N-terminated rock-salt TiN(111) / bcc Mo(110) junction, ordered bottom → top, 9:10 lateral supercell, strained ≤0.7%, close-packed directions in parallel by DFT-PBEsol (remark: the same calculation in r2SCAN missed its lab check; an idealized interface) → work of adhesion (between the lower TiN and the upper Mo) 5.59 J/m²
CH₄ on clean MgO(100), adsorbed without dissociation, 0.71/nm² by rev-vdW-DF2//r2SCAN+rVV10 → adsorption energy (negative if bound) -0.12 eV
otherwise hydrogen-terminated Si(110) surface, band of the Si-H stretch of SiH bonded to three Si (2 modes per cell) at the reacting site before the step SiH3* → SiH* + H2(g) (at two bonded surface atoms (Si-SiH3 and Si-H)), lateral cell size 1.3 nm² by r2SCAN+rVV10 → harmonic wavenumber of the band's lowest mode 2142 cm-1, harmonic wavenumber of the band's highest mode 2158 cm-1, harmonic wavenumber (as seen by a field normal to the surface) 2154 cm-1, harmonic wavenumber (as seen by a field parallel to the surface) 2149 cm-1
a-Si₃N₄ with 4.3 NH₂ sites and 4.3 NH sites per nm² of surface, N atom (bonded to 2 H and C, and to Si of the surface; donating an H bond to N) of intact adsorbed BuNH2, surface coverage 0.86 nm⁻² by PBEsol ΔSCF on r2SCAN+rVV10 geometries (remark: not checked against measurements; one small patch, and a learned potential made the glass; the surface is metastable, as it has a lower form; a bond of the surface opens) → core-level N 1s binding-energy shift (relative to N bonded to 2 H and C in gaseous BuNH2) 0.57 eV
electron-impact ion-pair formation from gas-phase BFCl giving BF⁺ and Cl⁻ by B2GP-PLYP-D3(BJ)//ωB97X-D3(BJ) (remark: not checked against measurements) → thermochemical threshold energy at 0 K 10.26 eV
quartz-type GeO₂, F(O) center, charge 0, spin 1/2, about C1 symmetry, nucleus: Ge with 3 O at 1.77 to 1.78 Å, with the most spin by r2SCAN on HSE06 geometries (remark: this charge is never the stable one) → quadrupole coupling eQVzz/h of ⁷³Ge -10.9 MHz, net spin on the atom (in its Voronoi cell) 0.471 electrons
neutral Zn atom interacting with a neutral Sr atom in vacuum, lowest of the calculated electronic states by scalar-relativistic r2SCAN → energy of the next electron configuration found above the lowest (0.25 Å apart) 0.25 eV, energy of the next electron configuration found above the lowest (0.5 Å apart) 0.48 eV, energy of the next electron configuration found above the lowest (0.6 Å apart) 0.15 eV, energy of the next electron configuration found above the lowest (0.7 Å apart) 0.60 eV, energy of the next electron configuration found above the lowest (0.8 Å apart) 0.99 eV, energy of the next electron configuration found above the lowest (1.4 Å apart) 0.92 eV
the reaction Mo(N(CH3)2)4* → Mo(N(CH3)2)3* + N(CH3)2* on Mo(110) precovered with 3.4 N(CH3)2 per nm², 1.75 nm² cell by harmonic transition-state theory on RPBE//rev-vdW-DF2 (remark: may be too fast, as any rise to the separated fragments isn't counted; the reactant is unbound in this method, so this means little) → log10 of the forward rate constant in s⁻¹ (200 °C) 9.3, log10 of the forward rate constant in s⁻¹ (300 °C) 9.9, log10 of the forward rate constant in s⁻¹ (400 °C) 10.4
clean adatom-covered Ge(111)-(2×2) surface, reaction PH3(g) → PH2* + H* (dissociative adsorption; PH2 goes to the Ge rest atom and H to the Ge adatom) at an adatom and the nearest rest atom (bare Ge and bare Ge), 1.66 nm² slab cell by transition-state theory on HSE06-D3(BJ)//r2SCAN+rVV10 (remark: r2SCAN+rVV10 missed its lab check on barriers) → log10 of the rate of crossing the barrier in s⁻¹ (from the gas at 1 Torr, per free site, 300 °C) 2.3, log10 of the rate of crossing the barrier in s⁻¹ (from the gas at 1 Torr, per free site, 400 °C) 2.3, log10 of the rate of crossing the barrier in s⁻¹ (from the gas at 1 Torr, per free site, 500 °C) 2.3, log10 of the rate constant of crossing the barrier in s⁻¹ (from the adsorbed state, 300 °C) 9.5, log10 of the rate constant of crossing the barrier in s⁻¹ (from the adsorbed state, 400 °C) 9.9, log10 of the rate constant of crossing the barrier in s⁻¹ (from the adsorbed state, 500 °C) 10.2
ordinary oxygen site in the vicinity of the interface of amorphous HfO₂ on amorphous InGa₃Zn₂O₈, 0.9 Å into the amorphous HfO2 from interface 2, total charge +1, reaction: O-H → H on another O, sought towards the channel's middle by HISS + transition-state theory with a kT/h prefactor (remark: one path at one site in one model; the reactants have a lower arrangement; not checked against measurements) → log10 of the zero-point-corrected forward rate per second (at 125 °C) 6.8, log10 of the zero-point-corrected forward rate per second (at 400 °C) 9.5
reaction Al(CH3)3(g) + 1/3 [CuI]3(g) → Cu(s) + Al(CH3)2I(g) + CH3(g) by optB88-vdW//rev-vdW-DF2 (remark: this method missed its lab check, putting depositions too far uphill) → electronic reaction energy 0.82 eV, reaction free energy with each gas at 1 bar (200 °C) 0.35 eV, reaction free energy with each gas at 1 bar (300 °C) 0.26 eV, reaction free energy with each gas at 1 bar (400 °C) 0.18 eV
HCOOH* → COOH* + H* on EtCp-precovered Ru(0001) (1.3 EtCp/nm²), simulation cell of 1.59 nm² in the surface plane by r2SCAN+rVV10//rev-vdW-DF2 (remark: the same calculation in rev-vdW-DF2 missed its lab check on clean surfaces' barriers; the clean surface's cell may differ in width; the top lies below the separated reactants or products) → energy of the transition state less that on the clean surface, both relative to the gas 0.02 eV
gas-phase dissociative ionization e⁻ + PMe2(OtBu) → PMe2⁺ + OtBu + 2 e⁻ by r2SCAN-D4//ωB97X-D3(BJ) (remark: not checked against measurements) → thermochemical threshold energy at 0 K 11.41 eV
amorphous 1:3:2 indium-gallium-zinc oxide, O atom (bonded to 1 Ga and 2 Zn; 2.65 Å from the defect) at interstitial H (charge -1; as H on metal; nearest metals Ga at 1.6 Å, Ga at 2.5 Å, Zn at 2.8 Å, Zn at 2.9 Å and Zn at 3.4 Å) by HSE06 on r2SCAN geometries (remark: such values missed their lab check; a learned potential made the glass; usually not the lowest form at this charge; includes a lasting rearrangement of the glass) → quadrupole coupling C_Q of ¹⁷O 4.49 MHz
gaseous AsS⁻, triplet, anion of: arsenic monosulfide by ωB97X-D3(BJ) → zero-point energy 0.032 eV, harmonic wavenumber 514 cm-1
t-HfO₂ (112) slab in vacuum (P42/nmc, 8 cation layers), indexed with a = 3.6 Å, b = 3.6 Å, c = 5.2 Å, coverage of 4 H₂O per 36 Å² on each surface by LDA on r2SCAN+rVV10 geometries (remark: not checked against measurements; it may have no barrier to the lower form; some molecules are loosely bound and turn easily; sensitive to the arrangement of H; only metastable) → magnitude of the difference between its faces' vacuum levels 0.00 eV